With r2SCAN, we obtain for full-Heusler FeCo2Ge (+0.8% [111] uniaxial strain) a N(E) within ~0.2 eV of EF of 0.154 states/eV per atom, an average vF of 9.826 10⁵ m/s, an electron spin polarization in an energy window around EF of 97.49 %, a maximum spin magnetic moment on a single atom of 3.145 μB, a strain energy per atom of 0.741 meV per atom and a tension-positive uniaxial stress of 2.548 GPa.
Calculations on ScHfV2P2 in I4mm with HSE06 yield a N(E) within ~0.2 eV of EF of 0.285 states/eV per atom, a Hill shear modulus of 108.5 GPa, an isotropic Young's modulus in the Voigt–Reuss–Hill (VRH) scheme of 269.9 GPa, a C11 of 266.2 GPa, a C12 of 161.7 GPa and a C13 of 94.90 GPa.
With r2SCAN+rVV10+SOC, we obtain for ZrVS3Te in P3m1, No. 156 a N(E) within ~0.2 eV of EF of 0.521 states/eV per atom, a maximum spin magnetic moment on a single atom of 1.442 μB and a largest magnitude of the atomic orbital moment μL of 0.032 μB.
Calculations on α-Ta2C in P-3m1 with BEEF-vdW yield a N(E) within ~0.2 eV of EF of 0.241 states/eV per atom and an average vF of 4.542 10⁵ m/s.
Calculations on L12 Ag3In with HSE06 yield a N(E) within ~0.2 eV of EF of 0.245 states/eV per atom and an average vF of 14.24 10⁵ m/s.
Calculations on Ta2CrCo in Fm-3m with LDA yield a N(E) within ~0.2 eV of EF of 0.919 states/eV per atom, an average vF of 2.955 10⁵ m/s, an electron spin polarization in an energy window around EF of 20.39 % and a maximum spin magnetic moment on a single atom of 0.682 μB.
Calculations on TiCuAl2 in Fm-3m, No. 225 with HISS yield a N(E) within ~0.2 eV of EF of 0.555 states/eV per atom and an average vF of 3.969 10⁵ m/s.
With HISS, we obtain for CaScNi2Ga2 in P-3m1, No. 164 a N(E) within ~0.2 eV of EF of 0.534 states/eV per atom.
Calculations on La2AuGe in Fm-3m with LDA yield a N(E) within ~0.2 eV of EF of 1.159 states/eV per atom and an average vF of 2.585 10⁵ m/s.
With r2SCAN, we obtain for Hf2CrN3 in Immm, No. 71 a N(E) within ~0.2 eV of EF of 0.244 states/eV per atom, an electron spin polarization in an energy window around EF of -10.18 % and a maximum spin magnetic moment on a single atom of 2.686 μB.
Calculations on TiAl3-type VPt3 (-0.75% [110] uniaxial strain) with SOGGA11 yield a N(E) within ~0.2 eV of EF of 1.006 states/eV per atom, an average vF of 2.893 10⁵ m/s, a maximum spin magnetic moment on a single atom of 0.001 μB, a strain energy per atom of 0.974 meV per atom and a tension-positive uniaxial stress of -2.632 GPa. As measured, unstrained VPt3 (phase not stated) has an ordered moment of 1 μB (for V, 1.7 K, atomically ordered).
With MS-PBEl, we obtain for W4Ru in I4/m, No. 87 a N(E) within ~0.2 eV of EF of 0.824 states/eV per atom.
Calculations on Mo2Ag2Cu in I4mm, No. 107 (8 GPa) with PBEsol yield a N(E) within ~0.2 eV of EF of 0.657 states/eV per atom.
With r2SCAN+rVV10, we obtain for Hf2Ge in I4/mcm, No. 140 a N(E) within ~0.2 eV of EF of 0.321 states/eV per atom.
Calculations on Zr3W2 in I4/mmm, No. 139 (fixed Ta3W2 cell) with revTPSS yield a N(E) within ~0.2 eV of EF of 1.417 states/eV per atom.
With rev-vdW-DF2, we obtain for Ti3Ru2Cu in P4/mmm, No. 123 a N(E) within ~0.2 eV of EF of 0.721 states/eV per atom.
Calculations on CaNiGe in P4/nmm, No. 129 with TM yield a N(E) within ~0.2 eV of EF of 0.716 states/eV per atom.
With SG4, we obtain for TiCu3 in P4/mmm, No. 123 a N(E) within ~0.2 eV of EF of 0.730 states/eV per atom and an average vF of 4.167 10⁵ m/s.
With HSE06, we obtain for YZrSb in P4/nmm, No. 129 a N(E) within ~0.2 eV of EF of 0.720 states/eV per atom.
With LDA, we obtain for Ga in Cmcm, No. 63 (12 GPa) a N(E) within ~0.2 eV of EF of 0.316 states/eV per atom.
Calculations on ZrV2TaN4 in P2/m, No. 10 with r2SCAN+rVV10 yield a N(E) within ~0.2 eV of EF of 0.627 states/eV per atom, an electron spin polarization in an energy window around EF of 52.54 % and a maximum spin magnetic moment on a single atom of 1.841 μB.
With PBEsol, we obtain for Hf2V3Ag in R-3m, No. 166 a N(E) within ~0.2 eV of EF of 1.081 states/eV per atom, a Hill shear modulus of 72.89 GPa, an isotropic Young's modulus in the Voigt–Reuss–Hill (VRH) scheme of 190.1 GPa, a C11 of 246.8 GPa, a C12 of 124.3 GPa and a C13 of 105.0 GPa.
With r2SCAN+SOC, we obtain for La2Cr2O3Te2 in I4/mmm, No. 139 (remark: not the ground state) a N(E) within ~0.2 eV of EF of 0.292 states/eV per atom, a maximum spin magnetic moment on a single atom of 3.730 μB and a largest magnitude of the atomic orbital moment μL of 0.009 μB.
With PBEsol, we obtain for Pb2Si3C3 in Pm, No. 6 a N(E) within ~0.2 eV of EF of 0.275 states/eV per atom.